DFT results

| formula | space group | method | energy of formation [eV per atom] |
|---|---|---|---|
| triclinic Ca₄ZrTiNb₂O₁₂ | P1̄ | DFT (r2SCAN) | -3.3 |
| B22P3SeS3 | P-3m1 | DFT (r2SCAN) | -0.3 |
| tetragonal CuAlGeSiAs₄ | I4̄ | DFT (r2SCAN) | -0.2 |
| tetragonal Ac₂Rh₃PdGe₄ | P4̄m2 | DFT (r2SCAN) | -0.9 |
| Li2Cu4TiWTe8 | I-4m2 | hybrid DFT (HSE06) | -0.5 |
| orthorhombic MgCd₃Te₄ | Amm2 | HSEsol | -0.7 |
| cubic LiCuS | F4̄3m | DFT (r2SCAN) | -0.8 |
| tetragonal TiTaVO₆ | I4₁md | r²SCAN+U | -3.1 |